Computed values

compound; symmetry; case; method; remark; result
Cd2Hg5Te7; I-4m2; In substituting for Hg (site 1 of 3), 1 of 10 replaced; r²SCAN+SOC; doubtful: it includes the strain energy of another functional's geometry; substitution energy E_sub 0.07 eV
HfZrV4; F-43m; neutral vacant Zr site, cell size N_atoms = 24; MS-B86bl; -; DOS within ~0.4 eV of E_F 1.468 states/eV per atom
La2Pt4Zn3Al; P-4m2; neutral La on the Pt site (site 2 of 3), cell size N_atoms = 30; r²SCAN; -; "mean radial displacement of the defect's first coordination shell (positive outward) 0.270 Å; max. displacement of host atoms 0.330 Å"
CuP4; P2_1/c; -; PBEsol; -; atomic volume 16.1 Å3/atom